Se2 W1, Se recoil, 2H polytype, bonded to 3 W, 150-atom cell at 0 K, at r2SCAN+rVV10's lattice, kicked along [-1 0.04 0.96 0.42], 4° from pointing at a bonded neighbour, on a line that passes 0.2 Å from the W atom 2.5 Å ahead, one trajectory after a recoil of 35.7 eV by r2SCAN molecular dynamics => time of maximum potential energy 131.6 fs, displacement of the primary knock-on atom from its lattice site at maximum potential energy 2.35 Å, minimum Se–Se distance reached in the cell 2.00 Å, shortest Se-W interatomic distance in the supercell during the trajectory 1.53 Å, minimum W–W distance reached in the cell 2.21 Å